rev-vdW-DF2 predicts that Br in place of one Ru atom 4.2 Å below the Al/Ru-terminated RuAl(110) surface has a height of Br above the clean surface's top atoms of -3.81 Å, a displacement of Br from the lattice site of 0.47 Å, a distance from Br to the nearest Al of 2.55 Å, a distance from Br to the nearest Ru of 2.66 Å, a Bader charge of Br of -0.75 e and a largest displacement of a host atom of 0.43 Å.